DFT results

With transition-state theory on RPBE with r2SCAN+rVV10's prefactor, we obtain for an isolated Mo adatom on Cu(100) whose top layer contains Ag at a fraction of 1/4 (remark: not checked against measurements; the adatom is metastable, as it's lower once it enters or rearranges the surface; the added element's arrangement is assumed; the prefactor is assumed, and may be tenfold off) a rate constant kex(25 °C) per path for exchange with a surface atom of 660000 s⁻¹, a rate constant kex(100 °C) per path for exchange with a surface atom of 1.5e+07 s⁻¹, a rate constant kex(250 °C) per path for exchange with a surface atom of 5.1e+08 s⁻¹ and a rate constant kex(400 °C) per path for exchange with a surface atom of 3.7e+09 s⁻¹.